Calculated properties

crystal & symmetry & functional & bulk elastic modulus [GPa] \\
\hline
Sc4SbS3 & R-3m, rhombohedral & r²SCAN+rVV10 & 97 \\
Ho3As2S & Immm, orthorhombic & r2SCAN meta-GGA & 91 \\
NdCs2P5O15 & Cc, monoclinic & r2SCAN meta-GGA & 60 \\
Bi2Pt3S2 & I2_13, cubic & r2SCAN meta-GGA & 82 \\